Relaxed structures from a DFT study of interstitial O near the interface of amorphous La2O3 on amorphous SiO2

They can include metastable forms and reference structures, such as a clean host or a free molecule. Learned potentials proposed many of the starting structures, and made any amorphous part.

A periodic cell (La72O249Si70, charge -1, net moment 1 μB), relaxed in HSE06:
391
Lattice="11 11 0 -11 11 0 0 0 26.0342" pbc="T T T"
Si 1.369 14.886 0.045
Si 1.339 3.881 0.087
La -6.089 10.424 0.127
La 4.895 10.434 0.1
O -5.32 8.094 0.259
O 5.694 8.095 0.279
O 0.977 8.172 0.349
O 1.016 19.181 0.306
La -9.673 11.87 0.479
La 1.328 11.88 0.462
O -3.586 10.801 0.647
O 7.403 10.797 0.575
La -2.31 2.997 0.771
O -1.019 11.405 0.848
O 9.964 11.404 0.824
La -2.265 14.017 0.791
O 0.116 14.243 0.835
O 2.718 14.344 0.837
O 0.088 3.264 0.899
O 2.7 3.341 0.86
La -0.686 6.447 0.915
La -0.661 17.468 0.89
O -7.98 10.502 1.109
O 3.011 10.505 1.099
La 2.807 6.978 1.403
La 2.825 17.993 1.402
O 6.12 14.276 1.528
O -4.917 14.275 1.56
O -2.219 4.95 2.195
O -2.186 15.939 2.213
O 5.374 10.569 2.441
O -1.513 8.198 2.54
La -3.753 8.961 2.525
La 7.236 8.979 2.483
O -5.62 10.558 2.467
O -1.533 19.19 2.497
O 0.901 6.112 2.598
O 0.921 17.142 2.574
La -4.531 5.295 2.818
O -2.397 13.043 2.849
O 8.59 13.036 2.836
La -4.523 16.329 2.775
O 4.106 5.678 2.926
O -9.718 11.911 2.938
O 1.282 11.942 2.923
O 4.099 16.658 2.926
La -0.937 11.044 3.305
La 10.058 11.045 3.288
La 2.689 14.784 3.346
La 2.726 3.789 3.361
O -8.127 8.293 3.356
O 2.816 8.279 3.361
La -4.646 12.539 3.402
La 6.341 12.528 3.413
La -7.882 10.6 3.493
La 3.093 10.602 3.479
O -4.631 7.455 4.05
O 6.381 7.481 4.02
O -6.901 13.204 4.11
O 4.092 13.219 4.064
La -1.383 3.866 4.208
La 0.145 7.533 4.214
La 0.077 18.491 4.208
O 7.928 10.219 4.35
La -1.469 14.847 4.284
O -3.064 10.192 4.377
O -4.049 15.113 4.541
O -4.031 4.049 4.565
O 0.407 9.796 4.808
O 0.312 20.741 4.806
O 0.979 3.62 4.88
La -7.015 7.08 4.948
La 4.011 7.097 4.939
O 0.943 14.617 4.89
O -0.916 1.618 5.037
O -0.934 12.59 5.065
O 3.548 4.875 5.585
O -1.001 5.758 5.613
O 3.535 15.849 5.593
O -1.047 16.785 5.619
O 6.329 12.412 5.731
O -4.565 12.505 5.696
La 1.192 1.488 5.838
La 1.177 12.492 5.836
O 1.794 7.307 6.038
O -8.068 10.721 5.996
O 2.997 10.742 5.974
O 1.76 18.277 5.999
La -3.691 8.535 6.11
La 7.357 8.545 6.081
La 5.316 14.447 6.168
La -5.679 14.462 6.156
La 8.447 11.984 6.49
La -2.543 11.957 6.552
La 1.417 5.098 6.754
O 5.204 8.189 6.836
La 1.409 16.084 6.759
O -5.839 8.159 6.895
La 1.365 9.398 6.996
La 1.271 20.356 6.972
O -2.248 14.119 7.524
O -2.305 3.084 7.555
O -3.728 10.265 7.647
O 7.33 10.292 7.634
O -0.402 10.967 7.621
O 10.576 11.039 7.631
O 1.44 2.77 7.748
La -2.226 5.566 7.724
La 4.837 10.555 7.689
O -2.242 7.862 7.778
La -6.235 10.493 7.795
O 1.404 13.756 7.765
La -2.22 16.61 7.756
O -2.182 18.915 7.773
O -4.76 4.927 8.038
O -4.739 15.954 8.03
O -6.034 13.019 8.253
O 4.972 13.021 8.264
O -0.119 5.244 8.582
O -8.281 9.736 8.621
O 2.794 9.924 8.649
O -0.101 16.27 8.594
O 2.883 5.412 8.819
O 2.893 16.384 8.815
La -6.22 6.767 9.046
La 4.803 6.791 9.046
La -1.664 9.698 9.123
La 9.299 9.78 9.144
La -0.475 2.869 9.23
La -4.014 13.962 9.186
La 6.98 13.957 9.233
La -0.508 13.9 9.266
La 3.119 13.932 9.371
La -7.872 13.953 9.384
O 5.156 9.121 9.804
O -5.93 9.213 9.891
O -2.206 12.346 9.935
O 8.858 12.329 9.972
O -2.436 4.485 10.117
O -2.401 15.512 10.081
La 1.154 6.081 10.422
O 0.092 8.479 10.449
La 1.146 17.097 10.432
O 0.131 19.574 10.482
O 1.121 3.678 10.709
O 1.145 14.703 10.736
La -8.337 9.749 10.85
O -8.368 12.185 10.838
La 2.886 9.828 10.864
O 2.642 12.226 10.904
O -4.886 6.537 11.055
O 6.094 6.544 11.086
O 3.169 7.276 11.099
O 3.16 18.232 11.097
O -2.456 9.716 11.321
O 8.462 9.783 11.372
O 6.499 13.413 11.533
O -4.425 13.755 11.498
O -6.918 14.841 11.547
O 4.147 14.802 11.507
La -4.6 8.845 11.651
La 6.367 8.816 11.679
La -2.997 5.336 12.096
La -3.071 16.252 12.082
La -2.621 12.086 12.151
La 8.505 12.147 12.171
O 4.862 10.526 12.422
Si 5.366 14.171 12.388
Si -5.663 14.251 12.402
O -4.773 11.059 12.497
La 2.004 2.524 12.586
O -0.32 6.253 12.631
La -0.719 8.734 12.602
La 2.003 13.606 12.572
O -0.28 17.288 12.612
La -0.757 19.746 12.649
La 4.178 6.12 12.796
La 4.24 17.091 12.761
O -9.596 9.745 12.922
O -0.044 1.458 12.963
O 1.557 9.675 13.02
O 0.051 12.494 12.96
O -2.204 3.365 13.216
O 1.934 5.019 13.232
O -2.186 14.346 13.23
O 5.981 15.439 13.166
O 1.966 16.047 13.247
O -2.795 7.579 13.347
O -7.181 10.426 13.345
O -6.343 13.023 13.276
O -5.124 15.499 13.269
O -2.843 18.524 13.346
O 4.61 13.074 13.371
Si -5.926 11.448 13.541
Si 4.734 11.469 13.698
Si 0.558 5.604 13.832
O -5.298 7.665 13.81
Si 0.592 16.665 13.831
O 5.664 7.688 13.88
O -1.496 10.721 13.905
O 9.38 10.727 13.929
Si -8.803 10.317 14.222
Si -0.453 0.749 14.381
O 3.315 11.195 14.441
Si -0.406 11.808 14.356
Si 2.03 10.188 14.459
Si 7.116 7.706 14.583
Si -3.871 7.755 14.554
O 6.07 11.323 14.633
O -8.515 11.919 14.585
Si -1.581 3.479 14.69
O -0.298 4.493 14.664
Si -1.546 14.504 14.69
O -0.283 15.554 14.656
O 0.94 6.808 14.922
O 0.987 17.912 14.867
O -5.24 11.407 15.012
O -10.282 10.875 15.114
O 0.845 11.083 15.146
O -8.384 9.004 15.155
O -1.023 13.06 15.247
O -1.084 2.028 15.251
O 2.487 8.888 15.332
O -3.717 9.204 15.278
O 3.516 6.357 15.433
O 7.349 9.123 15.363
O 3.535 17.433 15.401
O -2.756 4.114 15.65
Si 2.273 18.522 15.646
O -3.585 6.631 15.703
Si 2.212 7.361 15.742
O -2.716 15.091 15.681
O -3.596 17.577 15.721
Si 6.705 10.494 15.883
Si -4.362 10.488 15.995
O -5.351 15.757 16.222
O 5.628 15.833 16.207
Si -3.76 5.17 16.352
Si -3.749 16.12 16.378
Si 4.239 5.422 16.609
Si 4.214 16.503 16.596
O -3.181 11.383 16.658
O 7.803 11.38 16.683
O 5.472 10.193 16.89
O 3.124 4.312 16.982
O 3.095 15.388 16.979
O -5.387 9.998 17.136
O 2.111 18.556 17.263
O 2.081 7.36 17.358
O 1.013 2.853 17.747
O 0.976 13.89 17.715
O 4.435 17.503 17.849
O -3.37 5.168 17.942
O 4.473 6.429 17.856
Si -2.692 12.118 17.997
Si 8.299 12.147 18.01
O -3.383 16.124 17.975
O -1.094 1.325 18.103
O -1.088 12.32 18.092
Si 2.413 3.515 18.191
O -3.414 13.552 18.205
O 7.595 13.596 18.162
Si 2.388 14.534 18.157
Si 3.325 7.442 18.407
Si 5.201 9.874 18.439
Si 3.27 18.501 18.398
O 3.424 13.356 18.532
O 3.919 8.916 18.553
O -7.543 13.375 18.644
Si -0.225 2.534 18.742
O -7.116 8.931 18.745
Si -5.785 9.815 18.665
Si -0.231 13.532 18.74
O -1.201 3.828 18.863
Si -2.82 3.946 18.853
O -1.225 14.804 18.921
Si -2.846 14.906 18.898
O 6.535 9.162 19.066
O 4.861 11.244 19.233
O -3.115 11.253 19.273
O 7.869 11.356 19.342
O 1.989 4.507 19.414
O -4.532 9.084 19.421
O -6.122 11.241 19.353
O 1.972 15.439 19.443
Si 3.792 12.335 19.727
O 2.838 6.937 19.835
Si -7.208 12.324 19.82
O 2.685 17.903 19.751
Si 7.618 9.927 20.004
Si -3.348 9.937 20.128
O 0.356 2.166 20.218
O 9.064 9.224 20.231
O 2.469 11.565 20.245
O 0.374 13.139 20.199
O -1.919 9.202 20.326
O -8.555 11.567 20.288
O -3.303 4.068 20.39
O -3.356 15.018 20.431
Si 2.519 5.529 20.543
Si 2.475 16.519 20.53
O 4.416 13.246 20.914
O -6.596 13.2 21.039
O 3.872 4.856 21.102
Si -9.889 12.024 21.094
Si 1.144 12.008 21.075
O 3.857 15.899 21.089
O 0.356 8.192 21.247
O 0.115 10.784 21.197
O 0.335 19.206 21.203
O 0.076 21.801 21.18
Si -0.726 20.416 21.316
Si -0.692 9.409 21.383
O 6.848 10.148 21.397
O -3.97 10.41 21.533
O 1.507 5.919 21.756
Si 4.422 14.583 21.819
O 1.476 16.924 21.751
Si -6.599 14.566 21.893
Si -3.509 3.835 21.968
Si -3.544 14.8 22.015
Si 1.355 18.487 22.239
O 2.886 19.076 22.196
Si 1.368 7.466 22.282
O 2.887 8.079 22.256
O 5.909 14.899 22.305
O -5.117 14.887 22.397
O -9.366 12.572 22.526
O 1.68 12.553 22.503
O -3.03 13.338 22.53
O 8.027 13.382 22.483
O -2.823 5.016 22.81
O -1.383 9.428 22.83
O -2.826 15.98 22.831
O -1.444 20.423 22.751
O -6.198 9.68 22.948
Si -4.657 10.146 22.934
Si 6.319 10.095 22.887
O 4.769 9.69 23.079
O 3.551 14.331 23.16
O -7.509 14.365 23.216
Si -7.099 8.4 23.394
Si 3.891 8.376 23.465
O 6.397 11.555 23.57
O -3.808 9.037 23.74
O 7.182 9.028 23.732
O -4.663 11.549 23.747
Si 2.501 13.201 23.749
O 0.868 18.799 23.742
O -6.088 7.219 23.801
O 4.917 7.197 23.832
O 0.869 7.751 23.786
Si -8.548 13.209 23.782
Si 7.562 12.665 23.875
Si -2.236 19.709 23.933
O -1.994 7.14 24.027
Si -2.23 8.716 23.975
Si -3.465 12.66 23.951
O -1.988 18.135 23.983
Si -2.686 5.687 24.275
Si -2.672 16.686 24.278
O -2.219 11.861 24.63
O 8.795 11.873 24.586
O 1.406 14.005 24.648
O 1.348 2.987 24.696
O 3.07 8.694 24.837
O -7.916 8.764 24.757
O 0.973 10.326 24.772
O -10.038 10.357 24.766
O 3.399 12.347 24.78
O -7.634 12.354 24.797
O 6.974 13.721 24.908
Si 1.381 19.852 24.934
O -4.134 5.979 24.975
Si 1.365 8.819 24.974
O -4.005 13.75 24.971
O -4.105 16.993 25.001
O -1.801 4.908 25.324
Si -5.485 6.837 25.284
Si 5.535 6.83 25.312
O -1.774 15.926 25.328
O -1.831 9.308 25.418
O 9.189 9.314 25.362
La 4.862 14.492 25.734
La -6.154 14.477 25.753
Si -2.167 10.827 25.932
Si 8.835 10.829 25.881
O 1.367 16.46 25.932
O 1.353 5.454 25.952
O 4.567 5.758 26.023
O 4.536 16.77 25.986

A periodic cell (La72O249Si70, charge -2), relaxed in HSE06:
391
Lattice="11 11 0 -11 11 0 0 0 26.0342" pbc="T T T"
Si 1.368 3.824 0.079
La -6.128 10.397 0.087
La 4.91 10.436 0.095
Si 1.329 14.875 0.107
O 0.97 19.127 0.186
O -5.361 8.058 0.26
O 0.981 8.136 0.301
O 5.632 8.094 0.255
La -9.693 11.779 0.447
La 1.308 11.858 0.457
O 7.404 10.73 0.577
O -3.614 10.782 0.571
La -2.296 2.964 0.807
O 0.102 3.162 0.83
O 9.961 11.347 0.848
O -1.054 11.398 0.846
La -2.307 13.991 0.8
O 2.718 3.296 0.878
La -0.676 6.429 0.935
O 0.091 14.224 0.916
O 2.7 14.34 0.866
La -0.7 17.471 0.895
O -8.019 10.357 1.083
O 3.02 10.51 1.081
La 2.811 6.988 1.411
La 2.78 18.046 1.391
O -4.868 14.281 1.551
O 6.076 14.314 1.556
O -2.18 4.911 2.237
O -2.211 15.955 2.212
O -5.641 10.586 2.431
O 5.38 10.6 2.447
O -1.544 8.178 2.532
La -3.768 8.993 2.502
La 7.226 8.992 2.541
O -1.53 19.229 2.528
O 0.913 6.143 2.613
O 0.888 17.172 2.577
La -4.512 5.337 2.805
La -4.524 16.322 2.823
O 4.105 5.681 2.931
O -9.743 11.854 2.875
O 1.258 11.884 2.908
O -2.408 13.042 2.873
O 8.57 13.015 2.863
O 4.112 16.713 2.896
La 10.05 11.027 3.319
La -0.946 11.068 3.318
La 2.718 3.801 3.376
O -8.208 8.296 3.388
O 2.845 8.304 3.358
La -4.665 12.533 3.443
La 2.726 14.839 3.354
La -7.903 10.614 3.481
La 3.112 10.621 3.47
La 6.318 12.568 3.451
O -4.627 7.494 4.037
O 6.366 7.472 4.06
O -6.923 13.192 4.055
O 4.036 13.196 4.092
La 0.101 7.534 4.247
La -1.41 14.885 4.245
La 0.107 18.519 4.237
La -1.432 3.854 4.286
O -3.105 10.25 4.343
O 7.905 10.206 4.395
O -4.061 4.08 4.548
O -4.028 15.088 4.575
O 0.968 3.615 4.904
La -7.01 7.121 4.947
O 0.309 9.78 4.875
O 0.976 14.659 4.886
O 0.303 20.754 4.859
La 3.991 7.115 4.96
O -0.917 1.604 5.06
O -0.898 12.643 5.072
O 3.553 4.876 5.597
O -1.008 5.777 5.621
O 3.546 15.893 5.573
O -1.06 16.792 5.637
O -4.649 12.469 5.75
La 1.221 12.537 5.831
O 6.357 12.481 5.754
La 1.172 1.515 5.903
O 2.965 10.731 5.97
O -8.073 10.76 5.95
O 1.774 7.339 6.058
La 7.341 8.546 6.139
La -3.687 8.59 6.105
O 1.771 18.31 6.06
La -5.649 14.502 6.218
La 5.314 14.506 6.202
La -2.542 12.004 6.532
La 8.462 11.993 6.549
La 1.408 5.119 6.771
O -5.843 8.237 6.837
La 1.428 16.111 6.807
O 5.173 8.194 6.872
La 1.321 9.436 7.038
La 1.308 20.403 7.013
O -2.236 3.129 7.531
O 7.295 10.305 7.643
O 10.535 10.977 7.646
O -2.322 14.087 7.602
O -2.213 7.929 7.741
O -3.691 10.328 7.662
La -6.214 10.591 7.723
La 4.814 10.595 7.705
O -0.448 11.009 7.673
O 1.386 2.811 7.796
La -2.228 5.626 7.757
O 1.421 13.767 7.772
La -2.24 16.589 7.785
O -2.277 18.887 7.883
O -4.721 4.938 7.988
O -4.742 15.95 8.063
O 4.95 13.046 8.266
O -6.037 13.071 8.282
O -0.101 5.331 8.595
O -8.284 10.035 8.634
O -0.126 16.252 8.619
O 2.751 10.067 8.697
O 2.922 5.466 8.798
O 2.878 16.382 8.815
La 4.826 6.836 9.057
La -6.226 6.87 9.094
La -1.721 9.762 9.166
La 9.291 9.774 9.203
La 6.982 13.995 9.198
La -0.508 2.986 9.349
La -4.026 13.944 9.301
La -0.483 13.907 9.278
La 3.122 13.949 9.44
La -7.889 13.999 9.397
O 5.144 9.211 9.819
O -5.903 9.251 9.762
O -2.146 12.373 10.037
O 8.768 12.401 9.974
O -2.391 4.495 10.079
O -2.471 15.487 10.143
La 1.192 6.225 10.393
O 0.035 8.563 10.451
La 1.205 17.117 10.475
O 0.069 19.655 10.529
O 1.169 3.839 10.743
O 1.141 14.701 10.743
O -4.676 6.77 10.857
La -8.206 9.857 10.867
La 2.936 9.978 10.913
O -8.463 12.317 10.896
O 3.171 18.36 10.964
O 6.142 6.598 11.107
O 3.244 7.307 11.099
O 2.678 12.311 11.053
O -2.514 9.84 11.442
O 8.437 9.895 11.442
O 6.431 13.571 11.478
O -6.856 14.766 11.549
O 4.047 14.911 11.549
La -4.662 8.934 11.631
O -4.53 13.337 11.605
La 6.364 8.878 11.703
La -3.047 5.47 12.042
La -2.986 16.384 12.12
La -2.479 12.161 12.233
La 8.366 12.241 12.157
O -6.246 10.563 12.378
O 4.978 10.671 12.43
Si 5.331 14.35 12.381
Si -5.658 14.122 12.453
O -0.646 17.288 12.495
La 1.932 2.648 12.572
O -0.116 6.389 12.562
La -0.693 8.787 12.643
O -0.3 1.795 12.682
La 2.043 13.834 12.686
La -0.738 19.846 12.69
La 4.271 6.095 12.759
O 1.703 16.373 12.944
O -9.494 9.985 12.976
O 0.111 12.566 13.014
O 6.003 15.644 13.04
O 1.599 9.699 13.061
La 4.083 17.313 13.054
O -2.188 14.37 13.227
O -5.027 15.409 13.194
O -2.353 3.552 13.267
O 2.07 5.082 13.256
O -6.442 13.035 13.445
O 4.669 13.207 13.394
O -2.864 18.699 13.385
O -2.58 7.483 13.514
Si -6.27 11.412 13.721
Si 4.78 11.607 13.707
Si 0.348 16.812 13.691
Si 0.681 5.702 13.786
O -5.102 7.765 13.763
O 5.649 7.731 13.899
O 9.654 10.836 13.939
O -1.422 10.776 13.966
Si -0.422 1.115 14.167
Si -9.079 10.504 14.436
O 3.363 11.263 14.421
Si -0.326 11.865 14.409
O -0.212 4.564 14.511
Si 2.096 10.237 14.484
O -4.833 11.25 14.511
O 3.061 18.771 14.492
Si -3.747 7.722 14.621
Si 7.092 7.805 14.618
O -7.532 10.975 14.633
O -0.264 15.572 14.565
Si -1.575 3.67 14.656
O 6.081 11.439 14.693
O -9.884 11.923 14.687
Si -1.525 14.536 14.676
O 0.514 18.111 14.695
O 3.767 15.871 14.815
O 1.023 6.873 14.918
O -1.116 2.198 15.165
O 0.92 11.134 15.191
O -0.988 13.116 15.276
O 3.583 6.377 15.443
O 2.572 8.944 15.373
O -3.503 9.141 15.401
O 7.282 9.211 15.427
Si 1.801 18.883 15.417
O 1.383 20.465 15.554
Si 2.295 7.405 15.749
O -2.676 15.161 15.657
O -3.597 17.643 15.723
O -2.499 4.298 15.816
O -3.724 6.602 15.8
Si -4.213 10.508 15.829
Si 6.692 10.609 15.947
O -5.298 15.762 16.197
Si 4.34 15.922 16.274
O 5.888 15.409 16.382
Si -3.71 16.175 16.366
Si -3.685 5.153 16.493
Si 4.279 5.4 16.594
O -3.146 11.479 16.569
O 7.847 11.47 16.685
O 3.175 4.264 16.937
O -5.421 10.248 16.861
O 5.495 10.36 17.011
O 1.99 18.38 16.962
O 4.4 17.373 17.052
O 3.327 15.042 17.189
O 2.142 7.349 17.364
O 0.994 2.896 17.727
O 1.001 13.77 17.709
O 4.513 6.355 17.877
Si 3.335 18.269 17.855
Si -2.709 12.136 17.968
Si 8.326 12.199 18.037
O -3.312 16.162 17.954
O -1.066 1.364 18.138
Si 2.428 3.494 18.149
O -3.28 5.246 18.086
O -1.105 12.266 18.109
O -7.024 8.712 18.208
O -3.39 13.59 18.18
O 7.638 13.647 18.23
Si 2.444 14.276 18.237
Si -5.815 9.746 18.334
Si 3.384 7.392 18.416
O 3.997 8.857 18.525
Si 5.25 9.851 18.514
O 3.313 12.98 18.634
O -7.589 13.292 18.584
Si -0.207 13.458 18.735
Si -0.198 2.571 18.779
O -1.161 14.768 18.883
Si -2.774 14.93 18.861
O -1.169 3.849 19
Si -2.789 3.982 18.958
O -4.507 9.059 19.055
O 6.603 9.118 19.069
O -6.259 11.055 19.199
O -3.205 11.269 19.223
O 7.877 11.356 19.331
O 2.971 17.643 19.302
O 2.037 4.507 19.362
O 4.882 11.078 19.498
O 2.048 15.202 19.517
Si -7.238 12.207 19.731
O 2.916 6.898 19.853
Si -3.409 9.86 19.943
Si 3.756 12.141 19.917
Si 7.672 9.92 19.993
O 0.439 2.188 20.229
O -1.945 9.188 20.183
O 9.122 9.227 20.188
O 0.396 13.036 20.184
O -8.578 11.485 20.268
Si 2.637 16.463 20.325
O -3.251 15.074 20.397
O -3.33 4.05 20.481
Si 2.549 5.487 20.535
O 2.459 11.369 20.497
O -6.566 13.085 20.928
O 4.356 13.181 21.005
O 3.987 15.887 21.021
O 3.854 4.743 21.111
Si -9.868 12.006 21.099
O 0.443 19.282 21.08
O 0.329 8.162 21.176
Si 1.087 11.937 21.157
O 0.027 21.852 21.215
Si -0.764 9.348 21.304
O 0.008 10.752 21.252
Si -0.685 20.415 21.285
O -4.109 10.13 21.365
O 6.94 10.133 21.408
O 1.617 17.005 21.474
O 1.514 5.905 21.721
Si -6.549 14.433 21.822
Si 4.387 14.562 21.84
Si -3.553 3.789 22.047
Si -3.476 14.82 21.966
O -8.008 8.101 22.077
Si 1.463 18.509 22.075
Si 1.351 7.461 22.225
O 2.868 8.08 22.214
O -5.061 14.788 22.265
O 5.867 14.797 22.409
O -9.303 12.515 22.528
O 8.017 13.346 22.545
O -2.882 13.402 22.507
O 1.552 12.569 22.572
O -1.49 9.284 22.728
O -1.399 20.307 22.717
Si -4.661 10.132 22.846
O -2.865 16.033 22.82
O -2.887 4.982 22.888
Si 6.357 10.038 22.875
O 4.801 9.637 23.014
O -6.214 9.735 23
O 3.416 14.408 23.129
O -7.376 14.206 23.195
Si -7.066 8.396 23.344
Si 3.881 8.361 23.421
O -4.581 11.602 23.5
O 6.413 11.476 23.608
O 0.947 18.743 23.587
O 0.842 7.753 23.728
O 7.212 8.951 23.705
O -6.032 7.231 23.753
O 4.88 7.163 23.811
O -3.844 9.084 23.762
Si -8.475 13.127 23.784
Si 2.43 13.245 23.762
Si 7.551 12.612 23.925
Si -3.413 12.682 23.875
Si -2.203 19.656 23.924
Si -2.284 8.689 23.968
O -2.101 7.113 24.116
O -1.937 18.09 24.06
Si -2.688 16.666 24.296
Si -2.758 5.647 24.351
O 8.807 11.842 24.616
O -2.202 11.871 24.6
O 1.446 2.967 24.668
O -7.919 8.698 24.698
O -10.033 10.299 24.672
O 1.341 14.004 24.706
O 3.053 8.71 24.779
O 0.946 10.315 24.763
O -7.608 12.257 24.831
O 3.381 12.403 24.758
Si 1.379 19.788 24.823
Si 1.35 8.805 24.93
O -4.023 13.722 24.914
O 6.945 13.638 24.976
O -4.12 17.005 25.006
O -4.218 5.885 25.053
Si -5.548 6.815 25.273
Si 5.501 6.819 25.298
O 9.211 9.29 25.342
O -1.815 15.864 25.336
O -1.843 4.884 25.385
O -1.805 9.323 25.365
La 4.835 14.509 25.741
La -6.139 14.46 25.775
Si -2.176 10.827 25.892
Si 8.837 10.782 25.895
O 4.397 16.785 25.908
O 1.35 5.401 25.982
O 4.545 5.737 26.009
O 1.31 16.445 25.982
